Computed values

crystal  case  functional  remark  net Pt loading per cycle at T = 100 °C [atoms/nm²]
Pt growth on Pt(111) by thermal ALD, half-cycle A: Pt(CH3)2(CO)2, half-cycle B: O2  doses: 10 Pa for 2 s then 100 Pa for 10 s, with 5 s purges  a mean-field microkinetic model on RPBE//rev-vdW-DF2 (worse than guessing on published processes)  this model missed its lab check; the model has no sink for the precursor's carbon, so any that stays limits growth; saturation is unsure, as dense layers rebuild the surface; no growth of Pt, with solid C favoured; that may be false, as this functional puts deposition too far uphill  0.00